Simulation summary

- MgB2C2 [Cmce], native boron interstitial: DD-RSH-CAM (remark: further charges may be stable) transition level ε(-1/-2) measured from the VBM 1.71 eV, transition level ε(-1/-2) measured down from the CBM 0.27 eV
- KAgHfTe2Se [P21/m], nickel replacing hafnium: HSE06 hybrid DFT (remark: further charges may be stable) transition level ε(-1/-2) measured from the VBM 0.18 eV, transition level ε(-1/-2) measured down from the CBM 0.44 eV
- RhF3 (rhodium trifluoride) [R-3c], hydrogen at an interstitial site: HSE06 hybrid DFT transition level ε(0/-1) measured from the VBM 2.53 eV, transition level ε(0/-1) measured down from the CBM 0.62 eV
- Ag2SiO3 (silver metasilicate) [P212121], oxygen vacancy defect, 4a position with (x, y, z) = (0.1, 0.94, 0.96): DD-RSH-CAM (remark: further charges may be stable) transition level ε(+2/0) measured from the VBM 2.14 eV, transition level ε(+2/0) measured down from the CBM 1.00 eV
- Ca2V2O7 (calcium pyrovanadate) [C2/m], nickel replacing vanadium: HSE06 hybrid DFT transition level ε(+3/+2) measured from the VBM 0.19 eV, transition level ε(+3/+2) measured down from the CBM 4.59 eV
- Na4HgP2 [R-3m], antisite sodium on the mercury sublattice: DD-RSH-CAM (remark: further charges may be stable) transition level ε(0/-1) measured from the VBM 0.65 eV, transition level ε(0/-1) measured down from the CBM 1.47 eV
- Ga4SnSb2Se [I-42m], Sb on Se's site: HSE06 hybrid DFT transition level ε(0/-1) measured from the VBM 0.02 eV, transition level ε(0/-1) measured down from the CBM 0.65 eV
- rhombohedral lanthanum aluminate [R-3c], calcium replacing lanthanum complexed with hafnium replacing aluminum: HSE06 hybrid DFT transition level ε(+1/0) measured from the VBM 0.18 eV, transition level ε(+1/0) measured down from the CBM 5.28 eV
- LiTa3O8 [C2/c], native oxygen interstitial: r2SCAN with HSE06 band edges transition level ε(+2/+1) measured from the VBM 1.07 eV, transition level ε(+2/+1) measured down from the CBM 3.87 eV, transition level ε(+1/0) measured from the VBM 1.81 eV, transition level ε(+1/0) measured down from the CBM 3.13 eV, transition level ε(0/-2) measured from the VBM 2.35 eV, transition level ε(0/-2) measured down from the CBM 2.59 eV
- Bi2OS2 [P4/nmm], native oxygen interstitial: HSE06 hybrid DFT transition level ε(+4/0) measured from the VBM 0.45 eV, transition level ε(+4/0) measured down from the CBM 0.83 eV, transition level ε(0/-2) measured from the VBM 1.13 eV, transition level ε(0/-2) measured down from the CBM 0.15 eV
- IrSbAs [P21/c], sulfur replacing arsenic: HSE06 hybrid DFT (remark: further charges may be stable) transition level ε(+1/-1) measured from the VBM 0.85 eV, transition level ε(+1/-1) measured down from the CBM 0.42 eV
- Cu2CdSiSe2S2 [C2], fluorine replacing sulfur: HSE06 hybrid DFT transition level ε(+1/-1) measured from the VBM 1.67 eV, transition level ε(+1/-1) measured down from the CBM 0.20 eV
- Cu2ZnSiS4 (copper zinc silicon sulfide) [Pmn21], magnesium replacing copper: HSE06 hybrid DFT transition level ε(+1/-1) measured from the VBM 2.51 eV, transition level ε(+1/-1) measured down from the CBM 0.16 eV
- PbUO4 (lead uranate) [Pbcm], lead vacancy defect: HSE06 hybrid DFT (remark: further charges may be stable) transition level ε(+2/0) measured from the VBM 0.14 eV, transition level ε(+2/0) measured down from the CBM 3.00 eV, transition level ε(0/-2) measured from the VBM 0.49 eV, transition level ε(0/-2) measured down from the CBM 2.65 eV
- ordered Hf0.5Ti0.5O2 [P-1], aluminum replacing titanium: r2SCAN with HSE06 band edges (remark: further charges may be stable) transition level ε(+1/-1) measured from the VBM 1.07 eV, transition level ε(+1/-1) measured down from the CBM 3.85 eV
- CaBi6V4O20 [P-1], V vacancy, site 2i at 0.06 0.27 0.76: r2SCAN with HSE06 band edges transition level ε(+3/+2) measured from the VBM 0.54 eV
- Y3ScO6 [R-3], native scandium interstitial: HSE06 hybrid DFT transition level ε(+3/+2) measured from the VBM 4.28 eV, transition level ε(+3/+2) measured down from the CBM 1.91 eV
- BeGeP2 [I-42d], hydrogen at an interstitial site: HSE06 hybrid DFT transition level ε(+1/-1) measured from the VBM 1.28 eV, transition level ε(+1/-1) measured down from the CBM 0.34 eV
- Si–N glass (42.9 at.% Si and 57.1 at.% N), nickel replacing silicon, avg. over sites: HSE06 hybrid DFT (remark: this method failed its lab check in oxides; a learned potential made the glass; the carrier often lies away from the defect) transition level ε(0/-1) measured from the VBM 0.73 eV, transition level ε(0/-1) measured down from the CBM 3.48 eV
- Zn2WO4 [C2/c], Re on W's site: r2SCAN with HSE06 band edges transition level ε(+1/0) measured from the VBM 0.50 eV, transition level ε(0/-1) measured from the VBM 0.90 eV, transition level ε(0/-1) measured down from the CBM 0.97 eV, transition level ε(-1/-2) measured down from the CBM 0.37 eV
- Ag2Ta4O11 [R-3c], tungsten replacing tantalum, 6b site (0, 0, 0): r2SCAN with HSE06 band edges transition level ε(+1/0) measured from the VBM 3.33 eV, transition level ε(+1/0) measured down from the CBM 0.80 eV, transition level ε(0/-1) measured from the VBM 3.51 eV, transition level ε(0/-1) measured down from the CBM 0.62 eV, transition level ε(-1/-2) measured from the VBM 3.75 eV, transition level ε(-1/-2) measured down from the CBM 0.38 eV
- ZrO2 (zirconia) [Pca21], niobium replacing zirconium: r2SCAN with HSE06 band edges transition level ε(+1/0) measured from the VBM 4.00 eV, transition level ε(+1/0) measured down from the CBM 1.49 eV, transition level ε(0/-1) measured from the VBM 4.36 eV
- Cu2TiTe3 [C2/m], europium replacing copper, Wyckoff site 4i, x = 0.29, y = 0, z = 0.57: HSE06 hybrid DFT (remark: further charges may be stable) transition level ε(+1/0) measured from the VBM 0.17 eV, transition level ε(+1/0) measured down from the CBM 0.23 eV
- AlTaO4 (aluminum tantalate) [I41md], tungsten replacing tantalum: r2SCAN with HSE06 band edges transition level ε(+1/0) measured from the VBM 2.93 eV, transition level ε(+1/0) measured down from the CBM 1.34 eV, transition level ε(0/-1) measured from the VBM 3.92 eV, transition level ε(0/-1) measured down from the CBM 0.35 eV
- SbAsTeSe2 [R3m], tin replacing arsenic: HSE06 hybrid DFT (remark: further charges may be stable) transition level ε(+1/-1) measured from the VBM 0.18 eV, transition level ε(+1/-1) measured down from the CBM 0.30 eV
- PbTi2O6 [C2/m], native oxygen interstitial: r2SCAN with HSE06 band edges transition level ε(+4/+3) measured from the VBM 0.48 eV
- ullmannite-type IrSbSe, selenium vacancy defect: DD-RSH-CAM transition level ε(+2/+1) measured from the VBM 0.32 eV, transition level ε(+2/+1) measured down from the CBM 1.39 eV, transition level ε(+1/0) measured from the VBM 0.41 eV, transition level ε(+1/0) measured down from the CBM 1.30 eV
- CaB2C2 [I4/mcm], vanadium replacing calcium: HSE06 hybrid DFT transition level ε(+1/0) measured from the VBM 0.29 eV, transition level ε(+1/0) measured down from the CBM 0.71 eV
- Ca4Ta2O9 [P21/c], tantalum vacancy defect, crystallographic site 4e, x/a = 0.17, y/b = 0.51, z/c = 0.34: HSE06 hybrid DFT transition level ε(+3/+2) measured from the VBM 0.61 eV
- Sr2SnO4 (strontium orthostannate) [Cmce], gadolinium replacing strontium: r2SCAN with HSE06 band edges (remark: 4f levels left out) transition level ε(+1/0) measured from the VBM 4.58 eV, transition level ε(+1/0) measured down from the CBM 0.02 eV
- Cu2HgSiTeS3 [Cm], interstitial H: HSE06 hybrid DFT transition level ε(+1/-1) measured from the VBM 0.85 eV, transition level ε(+1/-1) measured down from the CBM 0.35 eV
- SiC (silicon carbide) [P3m1], aluminum replacing carbon, Wyckoff 1c, x = 2/3, y = 1/3, z = 0.95: HSE06 hybrid DFT (remark: further charges may be stable) transition level ε(+3/+2) measured from the VBM 0.65 eV